ScZrOs₂(111) surface [Fm3̄m] by DFT-r2SCAN -> surface energy γ 2.75 J m⁻²
Ti3Ni4Al2 [P-3m1] by r²SCAN, from the Fermi surface -> ⟨ħω_p⟩ 2.29 eV
Ag₃Cu₃P₂S₈ [P1] by Boltzmann equation in r²SCAN+rVV10 -> ratio of κL in the most conductive direction to that in the least conductive at 300 K (Boltzmann transport, r²SCAN) 1.24, κ_lat along the lowest-conductivity axis (T = 300 K, BTE, r²SCAN) 0.50 W/m-K, mean relative phonon linewidth at 300 K (dispersion-corrected r2SCAN) 5.8 %, Tr(κL)/3 at 300 K from DFT (r2SCAN) and the Boltzmann transport equation 0.56 W/m-K
Cd4BeS5 [I-4] by DFT-r2SCAN -> calculated Kane energy parameter of the lowest vertical band-to-band transition 8.70 eV
LaAsTe(102) surface [Pnma] by r²SCAN+D4 -> surface energy γ 0.81 J m⁻²
silicon monotelluride [Pnma] by r²SCAN+rVV10 -> volume per atom 26.8 Å3/atom
Ag₂HgO₂(211) surface [P4₃2₁2] by DFT-r2SCAN -> surface energy γ 0.68 J m⁻²
Zn₈TeSe₇ [F4̄3m] by derived from AMSET without the carriers' screening of phonons (r²SCAN's bands fitted to HSE06's, with spin-orbit coupling), and from the phonons' Boltzmann equation (r²SCAN) -> n-type zT_max at 600 K with κ_lat extrapolated from 300 K 0.0431
Rh₃Sn₂ [P3̄m1] by DFT-r2SCAN -> volume per atom 17.8 Å3/atom
Nb₄CN₃ [R3̄m] by DFT-r2SCAN -> heat of formation -1.01 eV per atom
chalcopyrite MgSiAs2 [I-42d] by TASK -> calculated difference between the minimum direct gap and the fundamental gap with the TASK functional 0.00 eV
dicobalt boride(111) surface [I4/mcm] by DFT-r2SCAN -> surface energy γ 2.87 J m⁻²
GaAlAsP [R3m] by derived from AMSET without the carriers' screening of phonons (r²SCAN's bands fitted to HSE06's, with spin-orbit coupling), and from the phonons' Boltzmann equation (r²SCAN) -> dimensionless figure of merit at 600 K, optimized over hole concentration, with the phonon thermal conductivity scaled from 300 K 0.072
ZrAu [Cmcm] by optB86b-vdW -> volume per atom 20.1 Å3/atom
DyFe4Si2 [Pnnm], no spin by DFT-r2SCAN -> volume per atom 12.9 Å3/atom
chalcopyrite ZnSiAs2 [I-42d] by a model fitted to full electron-phonon transport (PBEsol, on bands fitted to HSE06's, with spin-orbit coupling) -> p-type PF_max (averaged over directions, model fitted to full electron-phonon matrix elements) 19 μW/(cm K²)